Calculated properties

ωB97M-V/SMD//B3LYP-D4 with no outer waters predicts that the aqueous species In(C$_{6}$H$_{6}$O$_{7}$)(H$_{2}$O)$_{4}$⁺ (pentagonal bipyramidal, singlet, ligand bound by 1 alcohol OH and 2 carboxyl O, protonated at carboxyl O and coordinated alcohol O; ligand, in any protonation state: citrate) has a HOMO energy of -10.176 eV, a lowest unoccupied MO energy (orbital may be spatially diffuse) of 0.061 eV, a continuum solvation free energy ΔG$_{solv}$ of -603.6 kJ/mol and an electric dipole moment μ (centre-of-mass origin) of 32.37 D. LDA + Kubo-Greenwood on PBEsol geometries predicts that a random distribution of interstitial boron in cubic Ir (Fm$\bar{3}$m) (c = 12.0/100 per lattice site, no phonons, direction-averaged) (remark: not checked against measurements; spin-orbit coupling, which is left out, would probably raise it) has an electrical resistivity in the T → 0 limit of 21.7 μΩ cm and a residual electrical resistivity normalized by defect concentration of 1.8 μΩ cm per % of sites. HSE06 predicts that a single-atom Au adsorbate on free-standing puckered SnS monolayer (remark: such values missed their lab check) has an ε(+/0) − E$_{v}$ of 1.15 eV, an E$_{c}$ − ε(+/0) of 1.08 eV, a (+1/0) charge transition level relative to the vacuum level of -4.06 eV, an ε(0/-) − E$_{v}$ of 1.31 eV, an E$_{c}$ − ε(0/-) of 0.92 eV and a (0/-1) charge transition level relative to the vacuum level of -3.90 eV. PBE0-D3(BJ)//ωB97X-D3(BJ) gives the reactant complex of the gas-phase reaction MoO2Br2 + Si(NH2)4 → MoO2(NHSi(NH2)3)Br + HBr (singlet; second reactant: a molecular model of an amino group; surface modeled: silicon nitride) (remark: not checked against measurements) a ΔH_298 with respect to the isolated reactants of -104.4 kJ/mol. harmonic transition-state theory on RPBE//rev-vdW-DF2 gives the reaction NH3* + Cl* → NH2* + HCl* on Si-terminated MnP-type RhSi(011) (axes b < a < c) (remark: a lower minimum lies just before the saddle) a log10 of the site-normalized forward rate constant in s⁻¹ at unit coverages, 200 °C of 1.8, a log10 of the site-normalized forward rate constant in s⁻¹ at unit coverages, 300 °C of 4.0 and a log10 of the site-normalized forward rate constant in s⁻¹ at unit coverages, 400 °C of 5.5. r2SCAN ΔSCF on r2SCAN+rVV10 geometries predicts that a surface Al atom (bonded to 6 O; 3.6 Å below the adsorbate-free surface's top heavy atom) beside reacted F2 (split into 2 × F (on Al)) on non-crystalline Al$_{2}$O$_{3}$ carrying 7.2 OH per nm² of surface (surface concentration Γ = 0.90 nm⁻²) (remark: its lab check passed, but had no case like this; one small patch, and a learned potential made the glass; the surface is metastable, as it has a lower form; its calibration, in a metal, may not carry over; other products may be lower) has a binding energy E$_{b}$ of the aluminum 2p3/2 level with respect to the vacuum level of the surface without adsorbates (calibrated to one measured line) of 79.52 eV. PBE0-D3(BJ) on r2SCAN+rVV10 geometries gives the reaction Si-F + HCl → Si-Cl + HF of one molecule with one Si-F bond in F-doped silicon oxide (SiOF) with 7 at.% F (amorphous Si$_{36}$F$_{8}$O$_{68}$ model) (one typical 1.57 Å Si–F bond, bonded neighbours: 1 F and 3 O for the target Si, 1 Si for the outgoing F) (remark: the glass is a bond-switching model) a theoretical Γ-point band gap of the cell before the molecule is introduced of 8.45 eV, a theoretical HOMO–LUMO gap of the reactant-complex cell at Γ of 7.83 eV, a theoretical zone-centre energy gap of the cell at the reaction's saddle point of 8.17 eV and a theoretical Γ-point band gap of the product supercell of 8.20 eV. r2SCAN + T-matrix and Boltzmann transport predicts that a substitutional ruthenium impurity at the boron site in c-BN (defect charge +1, conc. 1E20 cm-3, temp. 300 K, relaxation-time approx., w/o free-carrier scattering) (remark: this method missed its lab check on dopants that give free carriers; the defect's scattering is probably a little low) has a phonon frequency f_50 at 50% of the accumulated κ$_{ph}$ of 12 THz and a Λ$_{ph}$ at 50% cumulative κ$_{ph}$ of 100 nm. DLPNO-CCSD(T)/CBS//B3LYP-D4 plus ωB97M-V/SMD solvation with no outer waters and a literature proton hydration energy predicts that the acid dissociation C$_{3}$H$_{8}$NO$_{2}$⁺ ⇌ C$_{3}$H$_{7}$NO$_{2}$ + H⁺ in water (ligand, in any protonation state: β-alaninate) (remark: the same calculation in ωB97M-V/SMD missed its lab check; the method's mean absolute error on like measurements is 3.2 log units) has a pK_a at 25 °C of 5.4. r2SCAN+rVV10 predicts that an N dangling bond (backed by two Si) near the interface of Si3N4 on the polar faces of Al0.25Ga0.75N (4.8 Å into the amorphous Si3N4 from interface 2, the N face, (000-1), of Al0.25Ga0.75N against Si3N4, total charge 0, reaction: N• + H2 → N-H + H) (remark: one path at one site in one model; not checked against measurements) has a forward activation energy of 0.06 eV, a back-reaction barrier, E$_{b}$,rev of 0.42 eV and a reaction energy ΔE$_{r}$ (E$_{FS}$ − E$_{IS}$) of -0.36 eV. PBEsol ΔSCF on r2SCAN geometries predicts that an O atom (bonded to 1 Si at 1.60 Å and 1 Ti at 1.88 Å with an angle of 142°; 1.9 Å into the amorphous SiO2 from the electrode's outer plane) in a stack of amorphous SiO2 between TiN(001) electrodes with 1.7 more O per nm² (remark: atoms' shifts narrowly missed their lab check; one small model of the interface; the shift's zero is unsure by a few tenths of an eV) has an O 1s binding energy shift relative to the average in amorphous SiO$_{2}$ at 3 to 5.5 Å from the metal of -2.10 eV, an initial-state component of the O 1s BE shift (vs. mean BE 3–5.5 Å from the metal in a-SiO$_{2}$) of -0.83 eV and a final-state screening component of the O 1s XPS shift relative to the mean line 3–5.5 Å into the amorphous SiO$_{2}$ from the metal of -1.27 eV. r2SCAN-D4//ωB97X-D3(BJ) predicts that electron-impact dissociative attachment of CHCl$_{2}$I gas forming CHCl$_{2}$ and I⁻ (remark: not checked against measurements) has a thermodynamic threshold energy at 0 K of -1.32 eV.